[r²SCAN+rVV10] ZnSi2S [R3m], temperature: 300: lattice thermal conductivity along the c axis at room temperature (BTE, r2SCAN) = 18.59 W/m-K
[r²SCAN+rVV10] Hg2GaTe3I [#31], temperature: 300: lattice thermal conductivity along the c axis at room temperature (BTE, r2SCAN) = 0.60 W/m-K
[r2SCAN] BeH2 [I-42d], temperature: 300: lattice thermal conductivity along the c axis at room temperature (BTE, r2SCAN) = 20.89 W/m-K
[r2SCAN] hafnium germanate [#65], temperature: 300, grain: 20: lattice thermal conductivity along the c axis at room temperature (BTE, r2SCAN) = 25.01 W/m-K
[r2SCAN] KNiF5 [#19], temperature: 300: lattice thermal conductivity along the c axis at room temperature (BTE, r2SCAN) = 1.19 W/m-K
[r2SCAN] BeB2O4 [#148], temperature: 300: lattice thermal conductivity along the c axis at room temperature (BTE, r2SCAN) = 125.34 W/m-K
[r2SCAN] tristrontium tellurate [#14], temperature: 300: lattice thermal conductivity along the c axis at room temperature (BTE, r2SCAN) = 2.34 W/m-K
[r2SCAN] CuZn2AlTe4 [#82], temperature: 300: lattice thermal conductivity along the c axis at room temperature (BTE, r2SCAN) = 10.84 W/m-K
[r²SCAN+rVV10] CuCdAl3Sb2Te3 [#44], temperature: 300: lattice thermal conductivity along the c axis at room temperature (BTE, r2SCAN) = 2.23 W/m-K
[r2SCAN] KBaSnNbO6 [#216], temperature: 300: lattice thermal conductivity along the c axis at room temperature (BTE, r2SCAN) = 9.04 W/m-K
[r²SCAN+rVV10] Sc2O2Se [#164], temperature: 300: lattice thermal conductivity along the c axis at room temperature (BTE, r2SCAN) = 11.98 W/m-K
[r²SCAN+rVV10] MgBeSe2 [P-4m2], temperature: 300, grain: 20: lattice thermal conductivity along the c axis at room temperature (BTE, r2SCAN) = 20.52 W/m-K
[r²SCAN+rVV10] CsAuSiTe3 [P213], temperature: 300: lattice thermal conductivity along the c axis at room temperature (BTE, r2SCAN) = 0.21 W/m-K
[r2SCAN] Zn2W3O8 [#186], temperature: 300: lattice thermal conductivity along the c axis at room temperature (BTE, r2SCAN) = 6.97 W/m-K
[r²SCAN+rVV10] Ge13Te10S3 [#146], temperature: 300: lattice thermal conductivity along the c axis at room temperature (BTE, r2SCAN) = 0.86 W/m-K
[r2SCAN] La3Au3Bi2Sb2 [I213], temperature: 300: lattice thermal conductivity along the c axis at room temperature (BTE, r2SCAN) = 1.42 W/m-K